Computed values

1. diamond-cubic Ge (Fd-3m), Ta on Ge's site, at the measured lattice, charge -1, spin 1, about Td symmetry, nucleus: Ta with 4 Ge at 2.52 Å, part of the defect and with the most spin: PBEsol on HSE06 geometries (remark: transition-metal guests' couplings missed their lab check; the orbital term is left out, and may be large; the isotropic part lacks core polarization) ¹⁸¹Ta anisotropic hyperfine parameter b (A∥ = a + 2b) 0.00 MHz
2. ferroelectric orthorhombic HfO₂, Hf-site Ta paired with H at an interstitial site, charge -3, spin 1/2, about C1 symmetry, nucleus: Ta with 1 H at 1.79 Å and 6 O at 2.11 to 2.35 Å, part of the defect and with the most spin: r2SCAN on HSE06 geometries (remark: transition-metal guests' couplings missed their lab check; the electron may be partly the host's own; the orbital term is left out, and may be large; the isotropic part lacks core polarization; in a test radical the isotropic part was over 25% off the all-electron value) ¹⁸¹Ta anisotropic hyperfine parameter b (A∥ = a + 2b) 37.6 MHz